Simulation summary

Compound & Case & Method & Remark & Core-level Al 2p3/2 binding energy (from the vacuum level of the adsorbate-free surface, calibrated to one measured line) [eV] \\
\hline
a-Al₂O₃ (7.2 OH/nm²) & surface Al atom (bonded to 4 O, and to F of the adsorbate; 1.5 Å below the adsorbate-free surface's top heavy atom) beside reacted SF4 (split into F2OS (with O from the slab, with no bond to the surface), HF (with H from the slab, with no bond to the surface) and F (on Al)), 0.90 nm⁻² coverage & HSE06 ΔSCF on r2SCAN+rVV10 geometries & its lab check passed, but had no case like this; one small patch, and a learned potential made the glass; the surface is metastable, as it has a lower form; its calibration, in a metal, may not carry over; other products may be lower & 79.83 \\